DFT results

PBE gives AgSn2(111) (Fm-3m, No. 225) (film thickness 11.8 Å) a surface energy of 0.41 J/m².
PBE+D3(BJ) predicts that NbWS4 (Cm, No. 8) has a lattice constant a of 11.92 Å, a lattice constant b of 3.230 Å, a lattice constant c of 5.611 Å, a density of 6.308 g/cm³, a mean distance to the nearest neighbour of 2.417 Å and a β of the conventional cell of 99.18 °.
WC gives RhCoAl2 (P4/mmm, No. 123) (remark: doubtful: it includes the strain energy of another functional's geometry) a formation energy of -0.83 eV per atom.
HSE06 predicts that TaP(110) (I4_1md, No. 109) (film thickness 4.7 Å) (remark: doubtful) has a work function of 4.59 eV.
PBEsol predicts that TiRuNiAl(110) (P4mm, No. 99) (film thickness 8.6 Å) has a mean distance to the nearest neighbour of 2.492 Å, a distance between the film's outermost nuclei of 6.598 Å and a shortest distance between two atoms of 2.426 Å.
PBE+D3(BJ) gives Ta substituting for Hf (site 2 of 2) in Hf2ZrSe3Te3 (P3m1) (1 in 8) a substitution energy of 1.78 eV.
PBE+D3(BJ) predicts that a two-dimensional structure of β-GaS (P6_3/mmc, No. 194) (layer count 3) has a cleavage energy of 0.29 J/m².
AM05 predicts that In2Ga3As5(100) (C2, No. 5) (film thickness 18.5 Å) has a calculated smallest direct gap of 0.962 eV. As measured, Ga0.6In0.4As (alloy, F-43m) has a band gap of 0.9 eV (polycrystal, direct, n-type, extrapolated to 0 K, optical absorption).